Simulation summary

1. AlY$_{2}$N$_{3}$ [P-3m1], at a pressure of 10 GPa: PET-OMat-S (machine-learned potential) compression modulus 207 GPa
2. NbInPb$_{2}$O$_{6}$ [Amm2]: MACE-MPA-0 (machine-learned potential) compression modulus 81 GPa
3. MnFePd [I4mm]: MACE-MPA-0 (machine-learned potential) (remark: doubtful: it relaxed to a cell whose proportions differ from the given one's by over 8%) compression modulus 111 GPa
4. tr6-CaGe$_{2}$: LDA compression modulus 58 GPa
5. CuInSn2P4 [I-4]: PET-MAD-S 1.6 (machine-learned potential) compression modulus 68 GPa
6. SnSiO$_{4}$ [F-43m]: revPBE compression modulus 95 GPa
7. ReWTa [Amm2]: MACE-MPA-0 (machine-learned potential) compression modulus 349 GPa
8. TiCdO$_{2}$S [P4/mmm]: SevenNet-0 (machine-learned potential) compression modulus 146 GPa
9. PtRu$_{3}$ [Pm-3m]: PBEsol compression modulus 336 GPa
10. Fe3Au [Pm-3m]: PBEsol compression modulus 186 GPa
11. CsHg4As3 [P4/mmm]: PET-MAD-S 1.6 (machine-learned potential) compression modulus 24 GPa
12. LiCoSc2 [Fm-3m]: PBEsol compression modulus 82 GPa
13. Zr$_{2}$HfN$_{3}$ [P-3m1]: PET-OMat-S (machine-learned potential) compression modulus 240 GPa
14. WSiC$_{2}$ [P3m1]: PBEsol compression modulus 244 GPa
15. TiSnS4 [P3m1]: PBE+D3(BJ) compression modulus 40 GPa
16. AlLaTe$_{3}$ [P3m1]: r²SCAN+D3(BJ) compression modulus 26 GPa